With GGA-PBEsol, we obtain for a neutral Ga-on-In antisite (site 4 of 4) in In4GaAl2As7 in R3m (42-atom cell) a calculated E_gap (HOMO-LUMO) of 0.000 eV. Calculations on a (0001)-oriented surface of rhombohedral Ta5W2 in #166 (13.0 Å film) with GGA-PBEsol yield an electronic density of states near the Fermi level (within about 0.2 eV) of 1.115 states/eV per atom.